r2SCAN on r2SCAN+rVV10 geometries predicts that intact adsorbed ZrCp(NMe2)3 on β-Si3N4 (0001) facet functionalized with NH2 at 6.0/nm² and NH at 6.0/nm² (0.67 nm⁻² coverage) has a vacuum-level shift upon adsorption (vs. the adsorbate-free surface) of -0.02 eV.

r2SCAN on r2SCAN+rVV10 geometries predicts that intact adsorbed Hf(NEtMe)4 on (101) surface of α-cristobalite SiO2 bearing 2.4 trimethylsiloxy and 2.4 OH groups per square nanometer (0.61 nm⁻² coverage) (remark: one of several forms of this termination) has a vacuum-level shift upon adsorption (vs. the adsorbate-free surface) of 0.09 eV.